DFT results

* Cu (Fm3̄m, no. 225), substitutional Pt solute on the Cu site at a coherent (111) twin boundary: PBEsol on r2SCAN geometries (remark: not checked against measurements) segregation energy (on the site nearest the fault plane, negative if bound) 0.000 eV, segregation energy (on the lowest site near the fault, negative if bound) -0.005 eV
* aqueous cleavage of the Si-C bond of Si(OH)3-C≡CH (a cluster model of a low-k film, as made or after a plasma) by acid hydrolysis with H3O⁺, explicit solvation by 3 further H2O, 1 mol dm⁻³ etchant, associative mechanism as an alternative to the lowest route found: PBE0-D3(BJ)/SMD//B3LYP-D4 (remark: this method missed its lab check; probably too high, as the hydronium must stay beside the bond) Gibbs energy barrier at 25 °C (largest rise from the reactants or any minimum reached first) 145.0 kJ/mol
* monoclinic ZrO₂, complex formed by a N-on-O substitution and a H interstitial defect, charge +2, at a 3-fold site of O, C1 symmetry, local vibrational mode: the 2nd highest of 3, a bend or wag of H across its bond to N: RPBE at r2SCAN's lattice harmonic wavenumber 1414 cm-1
* c-Si, complex formed by a Fe interstitial defect and a H interstitial defect, Cs geometry, charge q = +2: r2SCAN meta-GGA (remark: further local modes may be missing) mean distance from H to 2 Si neighbours (for the defect's H, 64-site cell, one k-point) 1.590 Å, net spin moment 3 μB
* O at an interstitial site in amorphous In-Ga-Zn oxide (In:Ga:Zn = 1:3:2 at. ratio), site forming a peroxide in charge state 0, one O bonded to Ga (1.89 Å) and In (2.13 Å), the other to Ga (1.93 Å) and In (2.55 Å), Fermi level at the CBM, relative to ½O₂: HISS (remark: a learned potential made the glass; not checked against measurements, and a related check on crystals missed; a single hole may be bound too weakly; one site in one model) formation energy (charge -1) 0.06 eV
* InGaZnO₄ (P2/m, no. 10), Se-on-O substitution, Ga and Zn ordered in rows, charge 0, on the O site with 1 Ga at 1.94 Å and 3 In at 2.21 to 2.23 Å, atom: In with 5 O at 2.11 to 2.29 Å and 1 Se at 2.52 Å, 2.5 Å from the defect: PBEsol ΔSCF on r2SCAN geometries (remark: such values missed their lab check, which had only other elements) core-level In 3d binding-energy shift (relative to the same site in the perfect crystal) -0.01 eV, core-level In 3d binding-energy shift (relative to the mean over In's sites in the perfect crystal) 0.01 eV
* Mo deposition reaction MoOCl₄(g) + 4/3 NH₃(g) → Mo(s) + 2/3 N₂(g) + 1/2 O₂(g) + 4 HCl(g): RPBE//rev-vdW-DF2 (remark: this method missed its lab check, putting depositions too far uphill) electronic reaction energy 4.11 eV, reaction free energy with each gas at 1 bar (200 °C) 1.90 eV, reaction free energy with each gas at 1 bar (300 °C) 1.52 eV, reaction free energy with each gas at 1 bar (400 °C) 1.15 eV
* perovskite-type CaTiO₃ in which zirconium replaces 3 of the titanium atoms in 8 formula units, one SQS supercell relaxed to zero stress, P1 symmetry: DFT-LDA (remark: not checked against measurements) calculated band gap 2.48 eV
* Ta substituting for Co at the Σ11 (113)[1-10] symmetric tilt grain boundary in fluorite CoSi2, substituting for Co 0.9 Å from the boundary plane, one solute atom per 0.94 nm²: r2SCAN meta-GGA (remark: not checked against measurements; the solute relaxes over 1 Å off that site) segregation energy from a substitutional site in bulk CoSi2 (negative if bound) -0.12 eV
* Cu_6 cluster on the clean m-HfO₂(1̄11) surface, lowest-energy structure found, unreacted with the surface: rev-vdW-DF2 (remark: the same calculation in r2SCAN+rVV10 missed its lab check) binding energy per atom against isolated adatoms (positive if bound) 1.24 eV, energy to detach one atom as an isolated adatom 1.88 eV, energy per atom relative to the bulk metal 1.09 eV, binding energy per atom against free atoms (positive if bound) 2.51 eV, energy to split into adsorbed clusters of 4 and 2 atoms 1.39 eV, energy to split into adsorbed clusters of 3 and 3 atoms 2.29 eV
* Y,Ga-codoped polar orthorhombic (Pca2_1) Hf₀.₅Zr₀.₅O₂ with Y on 3.12% and Ga on 3.12% of the cation sites and compensating vacancies on 1.56% of the O sites, σ = 0, one Hf₁₅Zr₁₅YGaO₆₃ SQS supercell, coherent polarization reversal with polar/spacer layer exchange: r2SCAN meta-GGA (remark: not checked against measurements) energy of the reversed state relative to the start, with the dopants left in place 12.5 meV per formula unit, spontaneous polarization (half the charge switched along c) 46.4 μC/cm²
* electron-impact dissociative attachment of HCOOH gas forming HOCH and O⁻, parent molecule: formic acid: r2SCAN-D4//ωB97X-D3(BJ) (remark: not checked against measurements) thermochemical threshold energy at 0 K 6.28 eV
* La₃InC (Pm3̄m, no. 221), crystal structure from r2SCAN: r2SCAN+SOC + Boltzmann transport with a constant relaxation time (remark: the same calculation in r2SCAN missed its lab check on Hall coefficients for a constant mean free path) ordinary weak-field Hall coefficient at 295 K (negative if electron-like) 17.4 ×10⁻¹⁰ m³/C
* TaN(001)/a-HfO₂/TaN(001) MIM structure with 4.8 added oxygen atoms per nm², O atom (bonded to 1 Ta at 1.97 Å and 2 Hf at 2.02 to 2.32 Å; 2.1 Å into the amorphous HfO2 from the electrode's outer plane) in a stack: LAK ΔSCF on r2SCAN geometries (remark: atoms' shifts narrowly missed their lab check; one small model of the interface; the stack has a lower, rebuilt form; the shift's zero is unsure by a few tenths of an eV) core-level O 1s binding-energy shift (relative to the mean line 3 to 5.5 Å from the metal in the amorphous HfO2) -0.46 eV
* non-crystalline TiO₂ with 4.1 surface OH groups per square nanometer, reaction O-H* + HfCl4 → O-HfCl3* + HCl at a full inhibitor layer of trimethoxy(propyl)silane (bound by Si(nPr)(OMe)3 + H* → SiC5H13O2* + CH4O; 2.0 per nm²), supercell area of 1.46 nm²: ωB97M-V//r2SCAN+rVV10 (remark: not checked against measurements; from a constrained structure, not a true saddle; one patch of a glass that a learned potential made; the top may be a constrained point on the way into the layer) transition-state energy (relative to the separated reactants) -0.67 eV, shift of the transition-state energy by the inhibitor (inhibited less uninhibited surface, each at its best site) 0.77 eV
* gas-phase ligand exchange Pt(acac)2 + Al(CH3)3 → Pt(acac)(CH3) + Al(acac)(CH3)2, acac: acetylacetonate: ωB97M-V//ωB97X-D3(BJ) (remark: not checked against measurements; DFT didn't confirm the whole path; part of the path wasn't followed, so the barrier may be higher) transition-state enthalpy at 298 K (relative to the separated reactants, singlet path) -19.9 kJ/mol